Simulation summary

formula; symmetry; case; theory; remark; result
Y2Sc2AlN5; Cm; Pb substituting for Sc (site 1 of 2), 25% Pb; r2SCAN; -; "total spin magnetic moment of the cell 1 μB; largest atomic spin magnetic moment 0.176 μB"
rhombohedral aluminium carbide; R-3m, rhombohedral; Si-on-Al substitution (site 1 of 2), substituted fraction x = 1/16; LDA; doubtful; "total spin magnetic moment of the cell 0.001 μB; largest atomic spin magnetic moment 0.000 μB"
Cs2SnSe3; C2/m, monoclinic; Sr-on-Cs substitution (7-fold site), doped with 8.33% strontium; PBEsol; -; "total spin magnetic moment of the cell 0.979 μB; largest atomic spin magnetic moment 0.175 μB"
germanium(IV) sulfide; C2/m, monoclinic; Bi-on-Ge substitution, substituted fraction x = 1/12; rSCAN; -; "total spin magnetic moment of the cell 1 μB; largest atomic spin magnetic moment 0.152 μB"
Mg2H2O3; P-3m1, trigonal; F-on-O substitution (6-fold site), substituted fraction x = 1/12; PBEsol+D3(BJ); doubtful; "total spin magnetic moment of the cell 0.124 μB; largest atomic spin magnetic moment 0.002 μB"
SrHfSb2Te2; P4mm, tetragonal; neutral Hf-on-Sb antisite defect, 24-atom simulation cell; LAK; -; "total spin magnetic moment of the cell 1.001 μB; largest atomic spin magnetic moment 0.383 μB"
ScInN2; C2/m; neutral Sc vacancy (site 1 of 2), 24-atom cell; PBE; doubtful: the moment doesn't fit the electron count, so bands are partly filled on this k-mesh; "total spin magnetic moment of the cell 1.803 μB; largest atomic spin magnetic moment 0.219 μB"
KSn2AsBr2; P-6m2, hexagonal; neutral Br vacancy, 24-atom simulation cell; HSE06; doubtful; "total spin magnetic moment of the cell 0.500 μB; largest atomic spin magnetic moment 0.067 μB"
Ge3Si3N8; C2; Sb substituting for Ge (site 1 of 2), 1 in 6; PBEsol; doubtful: the moment doesn't fit the electron count, so bands are partly filled on this k-mesh; "total spin magnetic moment of the cell 0.722 μB; largest atomic spin magnetic moment 0.137 μB"
Mg4GeSiO8; Ima2, orthorhombic; Na-on-Mg substitution (site 1 of 4), substituted fraction x = 1/8; PBE; doubtful; total spin magnetic moment of the cell 1 μB
LiGe2N3; Cmc21; C substituting for N (4-fold site), 1 in 18; LDA; -; "total spin magnetic moment of the cell 1 μB; largest atomic spin magnetic moment 0.236 μB"
In2Ga2AlP5; Cm; Pb substituting for In (site 1 of 2), 1 in 6; PBE; doubtful; "total spin magnetic moment of the cell 0.361 μB; largest atomic spin magnetic moment 0.083 μB"
TiSi3C4; P3m1; P substituting for C (site 4 of 4), 1 in 16; vdW-DF-cx; doubtful; "total spin magnetic moment of the cell 0.393 μB; largest atomic spin magnetic moment 0.080 μB"
LaYNb2O8; C2; neutral Nb vacancy (site 1 of 2), 24-atom cell; PBEsol; -; "total spin magnetic moment of the cell 1 μB; largest atomic spin magnetic moment 0.340 μB"
SnSi2O6; C2, monoclinic; neutral Sn vacancy, 36-atom simulation cell; PBEsol; -; "total spin magnetic moment of the cell 4 μB; largest atomic spin magnetic moment 0.667 μB"
KFeSe2; C2/c; Co substituting for Fe, 1 in 8; PBEsol; -; "total spin magnetic moment of the cell 1 μB; largest atomic spin magnetic moment 2.617 μB"